Simulation summary

formula, space group, case, method, remark, result
NTi, "Fm-3m, cubic", "freestanding 1.06-nm-thick (100)-oriented thin film, slab of 5 atomic layers, ordered O adlayer (5.6 atoms/nm²) on the top surface", r²SCAN, partly reconstructed from the ideal cut, "relaxed d_1,2 (top layer = 1) 2.222 Å; relaxed d_2,3 (top layer = 1) 2.146 Å; relaxed d_3,4 (top layer = 1) 2.136 Å"
"amorphous mixed oxide of indium, gallium and zinc in the atomic proportions 2:3:1", -, "O atom (bonded to 1 In, 1 Ga and 2 Zn at 1.91 to 2.19 Å), defect-free quenched configuration #6", r2SCAN with semicore states, such values missed their lab check; a learned potential made the glass, C_Q(¹⁷O) 2.21 MHz
amorphous In-Ga oxide (In:Ga = 1:2), -, "O atom (bonded to 2 In and 2 Ga; 2.58 Å from the defect) at an O vacancy (charge +2; the missing O was bonded to 1 In and 2 Ga; nearest metals Ga at 2.1 Å, Ga at 2.2 Å, In at 2.9 Å, In at 3.3 Å and Ga at 3.4 Å)", HSE06 on r2SCAN geometries, such values missed their lab check; a learned potential made the glass, C_Q(¹⁷O) 4.03 MHz
product adduct Ti(CH3CH(CH3)O)3(HCOO)···CH3CH(CH3)OH of the gas-phase protolysis of Ti(CH3CH(CH3)O)4 by HCOOH, -, spin singlet, ωB97X-D3(BJ), -, H–O distance (bond formed in the reaction) 1.00 Å; Mayer bond index of the H-O bond that the reaction creates 0.83
hydroxylated cubic bixbyite In2O3(111) (3.4 bridging OH/nm²), -, "surface O atom (bonded to 3 In; accepting an H bond from N; 0.5 Å below the adsorbate-free surface's top heavy atom) beside reacted Hf(NMe2)4 (turned into C8H25HfN4 (with H from the slab, on In and O)), adsorbate coverage of 0.56 per nm²", r2SCAN ΔSCF on r2SCAN+rVV10 geometries, "its lab check passed, but had no case like this; other products may be lower", "binding energy E_b of the oxygen 1s level with respect to the vacuum level of the surface without adsorbates (calibrated to one measured line) 533.55 eV; oxygen 1s core-electron binding energy shift (ΔCEBE) from the same level in the substrate -0.32 eV; ΔBE_initial(O 1s) vs. substrate peak -0.37 eV; O 1s XPS shift due to final-state effects, measured from the substrate's own peak 0.05 eV"
NbI5 on Si-terminated NbSi2(10-12) with a preadsorbed N(CH3)2 density of 3.3 × 10¹⁴ cm⁻², -, supercell area of 1.53 nm², rev-vdW-DF2, the search may have missed a lower arrangement of the layer, net adsorbate charge (Bader partitioning of the electron density) -0.76 e; change in work function due to adsorption 1.16 eV; harmonic ν_max of the adsorbate 210 cm^-1
the reaction BH2OC(CH3)(CHC(CH3)(O))* → acac* + BH2* on Co(0001), -, acac: acetylacetonate, r2SCAN+rVV10//rev-vdW-DF2, "the same calculation in rev-vdW-DF2 missed its lab check; a lower, chelated state may have been missed", activation barrier relative to the adsorbed reactant 0.87 eV
β-Ga2O3, C2/m, "W on Ga's site, charge +1, spin 1, on the Ga site with 6 O at a mean 2.00 Å, about C1 symmetry, nucleus: Ga with 6 O at 1.91 to 2.13 Å, 3.13 Å from the atom with the most spin", HSE06, the isotropic part lacks core polarization, A_iso(⁶⁹Ga) 98.2 MHz; anisotropic part (A∥ − a_iso)/2 of the ⁶⁹Ga hyperfine interaction 1.49 MHz
"titanium-doped HfO2 in the polar Pca2_1 phase, Ti on 12.5% of cation sites", -, "film orientation (111), biaxial strain 0%, one Hf28Ti4O64 SQS, switching path: uniform, via tetragonal", LDA, not checked against measurements; the tetragonal structure is distorted, "activation barrier for ferroelectric switching 72.2 meV per formula unit; energy of the polarization-reversed state with respect to the starting state, for a fixed dopant arrangement 1.9 meV per formula unit; P_sp (half the switching charge along c) 58.6 μC/cm²"
"amorphous mixed oxide of indium, gallium and zinc in the atomic proportions 3:1:2", -, "O atom (neighbours Ga at 1.85 Å (which has 4 O), In at 2.13 Å (3 O), In at 2.14 Å (5 O); 3.47 Å from the defect) at an O vacancy holding one H (charge 0; as H on metal; the missing O was bonded to 2 In and 1 Ga; nearest metals Ga at 1.8 Å, In at 2.4 Å, In at 2.5 Å, Ga at 3.1 Å and Zn at 3.2 Å)", LAK on r2SCAN geometries, not checked against measurements; a learned potential made the glass; it may ionize in a larger cell; this form is never the stable one in HSE06, oxygen-17 isotropic hyperfine coupling (HFC) -101 MHz; ¹⁷O hyperfine coupling A_xx (smallest-magnitude principal value) -92.0 MHz; principal value of A(¹⁷O) with the second-largest magnitude -92.0 MHz; principal ¹⁷O HFCC (largest in magnitude) -119 MHz
beta-N4Si3, -, "nearest-neighbor P_Si–Ti_Si pair, charge 0, spin 1/2, about C1 symmetry, nucleus: Si with 4 N at 1.73 to 1.74 Å, 4.59 Å from the atom with the most spin", HSE06, -, N↑ − N↓ in the atom's Voronoi cell 0.003 electrons; atomic s spin population ρ_s (PAW sphere) 0.001 electrons; N_p↑ − N_p↓ in the atom's PAW sphere 0.002 electrons
solid Mg(C2H12B2N)2(thf) (C2H12B2N has SMILES [BH3-][N+]([BH3-])(C)C), -, "molecular crystal, space group Cc, Z = 2×2 in the conventional C-centred cell", rev-vdW-DF2, this method missed its lab check on differences between like compounds, zero-point energy contribution to the sublimation enthalpy -2.9 kJ mol⁻¹